Calculated properties

Compound  Space group  System  Method  Remark  Result  lab value
anatase TiO2  I41/amd  F on O's site next to N on O's site  HSE06  F_O–N_O(+6) has rearranged away from the named sites; F_O–N_O(+6) may not be converged  (6+/0) thermodynamic transition level above the valence band edge 2.07 eV; (6+/0) thermodynamic transition level below the conduction band edge 1.58 eV  -
BaSb2B2O7  No. 155  Te(Sb)  HSE06  -  (1+/0) thermodynamic transition level above the valence band edge 2.96 eV; (1+/0) thermodynamic transition level below the conduction band edge 0.63 eV; (0/1-) thermodynamic transition level above the valence band edge 3.04 eV; (0/1-) thermodynamic transition level below the conduction band edge 0.54 eV  -
3C-SiC  F-43m  Ca on Si's site  DD-RSH-CAM  -  (2+/1+) thermodynamic transition level above the valence band edge 0.36 eV; (2+/1+) thermodynamic transition level below the conduction band edge 2.10 eV; (1+/0) thermodynamic transition level above the valence band edge 0.99 eV; (1+/0) thermodynamic transition level below the conduction band edge 1.47 eV; (0/1-) thermodynamic transition level above the valence band edge 1.49 eV; (0/1-) thermodynamic transition level below the conduction band edge 0.96 eV  -
hafnon (hafnium silicate)  -  Va(O)-Va(O) complex  HSE06  -  (0/2-) thermodynamic transition level above the valence band edge 6.12 eV; (0/2-) thermodynamic transition level below the conduction band edge 1.12 eV; (2-/3-) thermodynamic transition level above the valence band edge 6.59 eV; (2-/3-) thermodynamic transition level below the conduction band edge 0.65 eV; (3-/4-) thermodynamic transition level above the valence band edge 6.85 eV; (3-/4-) thermodynamic transition level below the conduction band edge 0.39 eV  -
ZrSiO4  I41/amd  F on O's site next to N on O's site  HSE06  the host may rearrange around F_O–N_O(-2)  (0/2-) thermodynamic transition level above the valence band edge 5.81 eV; (0/2-) thermodynamic transition level below the conduction band edge 0.64 eV  -
cubic yttrium oxide  No. 206  Ca(Y)-Ge(Y) complex  HSE06  some electrons of Ca_Y–Ge_Y(-3) may be the host's own  (2-/3-) thermodynamic transition level above the valence band edge 5.33 eV; (2-/3-) thermodynamic transition level below the conduction band edge 0.33 eV  -
RbZn2(HPO4)(PO4)  No. 2  Cl(O), Wyckoff site 2i, x = 0.46, y = 0.73, z = 0.98  HSE06  -  (1+/1-) thermodynamic transition level above the valence band edge 3.80 eV; (1+/1-) thermodynamic transition level below the conduction band edge 2.16 eV  -
InGaZnO4  P2/m  Sn on In's site next to interstitial F, an ordered alloy  PBE0  Sn_In–F_i(+1) is lower with its parts further apart; the host may rearrange around Sn_In–F_i(+1); Sn_In–F_i(0) is lower with its parts further apart; Sn_In–F_i can rearrange into a lower defect  (1+/0) thermodynamic transition level above the valence band edge 0.86 eV  -
AgCuZnSnSe4  No. 82  Li(Zn)  HSE06  -  (0/1-) thermodynamic transition level above the valence band edge 0.03 eV; (0/1-) thermodynamic transition level below the conduction band edge 0.76 eV  -
hexagonal diamond silicon  No. 194  N(Si)  r2SCAN with HSE06 band edges  -  (1+/0) thermodynamic transition level above the valence band edge 0.39 eV; (1+/0) thermodynamic transition level below the conduction band edge 0.58 eV; (0/1-) thermodynamic transition level above the valence band edge 0.46 eV; (0/1-) thermodynamic transition level below the conduction band edge 0.51 eV  Si (Fd-3m): defect level below the conduction band = 45 meV (for N, donor, 1s(A1) ground state), defect level below the conduction band = 0.045 eV (for N, donor, electrical)
ZnBeSe2  No. 122  vanadium-for-Zn substitution  r2SCAN with HSE06 band edges  -  (1+/0) thermodynamic transition level above the valence band edge 1.47 eV; (1+/0) thermodynamic transition level below the conduction band edge 2.14 eV; (0/1-) thermodynamic transition level above the valence band edge 3.17 eV; (0/1-) thermodynamic transition level below the conduction band edge 0.44 eV; (1-/2-) thermodynamic transition level above the valence band edge 3.56 eV; (1-/2-) thermodynamic transition level below the conduction band edge 0.05 eV  -
BiSb3Te6  No. 166  Bi(i)  r2SCAN+rVV10 with HSE06 band edges  further charges may be stable  (3+/1+) thermodynamic transition level above the valence band edge 0.51 eV; (3+/1+) thermodynamic transition level below the conduction band edge 0.01 eV  -
Mg5ZnO6  C2/m  Al on Zn's site  r2SCAN with HSE06 band edges  -  (1+/0) thermodynamic transition level above the valence band edge 5.46 eV; (1+/0) thermodynamic transition level below the conduction band edge 0.04 eV  -
AlN (aluminum nitride)  No. 136  Be(Al)  r2SCAN with HSE06 band edges  further charges may be stable  (0/1-) thermodynamic transition level above the valence band edge 1.54 eV; (0/1-) thermodynamic transition level below the conduction band edge 3.66 eV  -
BiIn2Se4  No. 126  S(Se)  r2SCAN+rVV10 with HSE06 band edges  further charges may be stable  (0/2-) thermodynamic transition level above the valence band edge 2.12 eV; (0/2-) thermodynamic transition level below the conduction band edge 0.17 eV  -
hexagonal Ga2S3  P61  N on S's site, site 6a at 0.0 0.35 0.87  r2SCAN with HSE06 band edges  further charges may be stable  (0/1-) thermodynamic transition level above the valence band edge 0.63 eV; (0/1-) thermodynamic transition level below the conduction band edge 2.29 eV  -
AgInGeTe4  No. 82  Al(Ge)  HSE06  -  (0/1-) thermodynamic transition level above the valence band edge 0.03 eV; (0/1-) thermodynamic transition level below the conduction band edge 1.32 eV  -
Bi7Nb3O18  No. 1  O(i)  r2SCAN with HSE06 band edges  further charges may be stable  (0/2-) thermodynamic transition level above the valence band edge 0.90 eV; (0/2-) thermodynamic transition level below the conduction band edge 2.36 eV  -
CuP10  No. 2  S(P), Wyckoff site 2i, x = 0.25, y = 0.91, z = 0.55  HSE06  -  (1+/0) thermodynamic transition level above the valence band edge 1.38 eV; (1+/0) thermodynamic transition level below the conduction band edge 0.29 eV; (0/1-) thermodynamic transition level above the valence band edge 1.47 eV; (0/1-) thermodynamic transition level below the conduction band edge 0.20 eV  -
BaLu2O4  Pnma  Lu on Ba's site  DD-RSH-CAM  further charges may be stable  (1+/0) thermodynamic transition level above the valence band edge 5.51 eV; (1+/0) thermodynamic transition level below the conduction band edge 0.55 eV  -
Ti2Ir2BiAs  No. 6  Va(Bi), 1a position with (x, y, z) = (0.49, 0, 0.01)  r2SCAN with HSE06 band edges  -  (1+/0) thermodynamic transition level above the valence band edge 0.43 eV; (1+/0) thermodynamic transition level below the conduction band edge 0.81 eV; (0/1-) thermodynamic transition level above the valence band edge 0.61 eV; (0/1-) thermodynamic transition level below the conduction band edge 0.64 eV; (1-/2-) thermodynamic transition level above the valence band edge 0.78 eV; (1-/2-) thermodynamic transition level below the conduction band edge 0.46 eV  -
monoclinic HfO2  P21/c  interstitial F  PBE0  the host may rearrange around F_i(0); F_i can rearrange into a lower defect  (0/1-) thermodynamic transition level above the valence band edge 1.66 eV  -
Sr3Ta6Si4O26  No. 189  Va(O), 3f position, fractional coordinates 0.78, 0, 0  DD-RSH-CAM  further charges may be stable  (2+/1+) thermodynamic transition level above the valence band edge 5.52 eV; (2+/1+) thermodynamic transition level below the conduction band edge 0.85 eV; (1+/0) thermodynamic transition level above the valence band edge 5.88 eV; (1+/0) thermodynamic transition level below the conduction band edge 0.49 eV  -
CaGa2Se4 (calcium selenogallate)  No. 97  Ga(i)  r2SCAN+rVV10 with HSE06 band edges  -  (3+/2+) thermodynamic transition level above the valence band edge 0.10 eV; (3+/2+) thermodynamic transition level below the conduction band edge 2.52 eV; (2+/1+) thermodynamic transition level above the valence band edge 0.16 eV; (2+/1+) thermodynamic transition level below the conduction band edge 2.46 eV; (1+/0) thermodynamic transition level above the valence band edge 2.60 eV; (1+/0) thermodynamic transition level below the conduction band edge 0.02 eV  -
LiBaAs  P-6m2  O on As's site  HSE06  -  (1+/0) thermodynamic transition level above the valence band edge 1.22 eV; (1+/0) thermodynamic transition level below the conduction band edge 0.00 eV  -
Cd3ZnS4  No. 215  S(Zn)  DD-RSH-CAM  -  (3+/2+) thermodynamic transition level above the valence band edge 0.32 eV; (3+/2+) thermodynamic transition level below the conduction band edge 2.61 eV; (2+/1+) thermodynamic transition level above the valence band edge 0.50 eV; (2+/1+) thermodynamic transition level below the conduction band edge 2.42 eV; (1+/0) thermodynamic transition level above the valence band edge 1.26 eV; (1+/0) thermodynamic transition level below the conduction band edge 1.67 eV  -
CsNaTiO3  No. 63  F(O), Wyck. 8e, frac. coords [0.29, 0, 0]  HSE06  -  (1+/0) thermodynamic transition level above the valence band edge 4.44 eV; (1+/0) thermodynamic transition level below the conduction band edge 0.72 eV  -
stannite CuZn2GaSe4  -  Cu(Zn)  HSE06  -  (0/1-) thermodynamic transition level above the valence band edge 0.41 eV; (0/1-) thermodynamic transition level below the conduction band edge 1.39 eV  -
beta-gallium oxide  No. 12  Ni(i)  r2SCAN with HSE06 band edges  further charges may be stable  (4+/3+) thermodynamic transition level above the valence band edge 0.77 eV; (4+/3+) thermodynamic transition level below the conduction band edge 3.41 eV; (1+/0) thermodynamic transition level above the valence band edge 3.43 eV; (1+/0) thermodynamic transition level below the conduction band edge 0.75 eV  -
YMgInS4  Imma  N on S's site, site 8i at 0.24 0.25 0.01  HSE06  further charges may be stable  (3+/1-) thermodynamic transition level above the valence band edge 0.70 eV; (3+/1-) thermodynamic transition level below the conduction band edge 1.02 eV  -
2H-tungsten disulfide  -  Mg(W)  HSE06  further charges may be stable  (0/1-) thermodynamic transition level above the valence band edge 0.29 eV; (0/1-) thermodynamic transition level below the conduction band edge 1.30 eV; (1-/2-) thermodynamic transition level above the valence band edge 1.01 eV; (1-/2-) thermodynamic transition level below the conduction band edge 0.58 eV  -
Mg3TeO6  R3  C on O's site, site 9b at 0.04 0.7 0.77  r2SCAN with HSE06 band edges  further charges may be stable  (2+/0) thermodynamic transition level above the valence band edge 2.96 eV; (2+/0) thermodynamic transition level below the conduction band edge 2.08 eV; (0/1-) thermodynamic transition level above the valence band edge 3.89 eV; (0/1-) thermodynamic transition level below the conduction band edge 1.14 eV  -